formula	functional	remark	activation energy (E_a) relative to the adsorbed reactant state [eV]
the reaction CH3N* → CH3* + N* on Al/Cu-terminated η2-CuAl(001) (axes b < c < a)	rev-vdW-DF2	this method missed its lab check	1.90